| crystal | symmetry | system | theory | calculated band gap [eV] | measured |
|---|---|---|---|---|---|
| ScSbS2 | C2/c | - | DFT-HSE06 | 0.00 | - |
| orthorhombic-II HfO₂ | - | +2.4% biaxial strain in the (001) plane | DFT-HSE06 | 5.09 | unstrained HfO2 (phase not stated): band gap 5.68 eV |
| Nb₂Mg₂S₇ | C2/m | - | DFT-r2SCAN | 0.82 | - |
| RhIrHf₂ | Fm-3m | on the lattice of Y2IrRh | rMS-RPBEl | 0.00 | - |